{"formula": "α-cristobalite SiO2(101) surface with 4.9 single silanol groups/nm²", "case": "reaction O-BH2* + H2O → O-BH(OH)* + H2 (co-reactant's ligand exchange; following O-H* + BH3 → O-BH2* + H2; the grafted B is bonded to one O of the surface), simulation cell of area 1.63 nm²", "xc": "transition-state theory on rev-vdW-DF2//r2SCAN+rVV10", "remark": "r2SCAN+rVV10 missed its lab check on barriers", "log10 surface reaction rate constant (s⁻¹, from the adsorbed state, 300 °C)": 7.2, "log10 surface reaction rate constant (s⁻¹, from the adsorbed state, 400 °C)": 7.9}
{"formula": "clean Ge(111)-(2×2) with adatoms", "case": "reaction Ga(C2H5)3(g) → Ga(C2H5)2* + C2H5* (dissociative adsorption; Ga(C2H5)2 goes to the Ge rest atom and C2H5 to the Ge adatom) at an adatom and the nearest rest atom (bare Ge and bare Ge), surface supercell of 1.66 nm²", "xc": "transition-state theory on r2SCAN+rVV10", "remark": "this method missed its lab check on barriers", "log10 k_ads→TS (k in s⁻¹) at 300 °C": 9.1, "log10 k_ads→TS (k in s⁻¹) at 400 °C": 9.7, "log10 k_ads→TS (k in s⁻¹) at 500 °C": 10.0}
{"formula": "Si(100)-(2×1), with one H on each dimer atom", "case": "reaction Si-H* + SiH2(NEt2)2 → Si-NEt2* + SiH3(NEt2) (ligand's swap with surface hydrogen), 1.18 nm² cell", "xc": "transition-state theory on HSE06-D3(BJ)//r2SCAN+rVV10 with a ωB97M-V cluster correction", "remark": "not checked against measurements; a higher saddle may lie on the way; a lower path may exist; crowded by its periodic images", "log10 surface reaction rate constant (s⁻¹, from the adsorbed state, 100 °C)": -4.7, "log10 surface reaction rate constant (s⁻¹, from the adsorbed state, 200 °C)": -1.2, "log10 surface reaction rate constant (s⁻¹, from the adsorbed state, 300 °C)": 1.1, "log10 surface reaction rate constant (s⁻¹, from the adsorbed state, 400 °C)": 2.7}
{"formula": "(001)-(2×1) surface of Si, clean away from the reaction site", "case": "reaction CH3* + H* → CH4(g) (recombinative desorption) at facing atoms of two dimer rows (Ge-CH3 and Ge-H), surface supercell of 2.36 nm²", "xc": "transition-state theory on HSE06-D3(BJ)//r2SCAN+rVV10", "remark": "r2SCAN+rVV10 missed its lab check on barriers; a bare dimer is flat rather than buckled in some state; a state with two lone dangling bonds may have a lower, spin-polarized form", "log10[k(400 °C)/s⁻¹]": -4.3, "log10[k(600 °C)/s⁻¹]": -0.2, "log10[k(800 °C)/s⁻¹]": 2.3, "log10[k(1000 °C)/s⁻¹]": 4.0}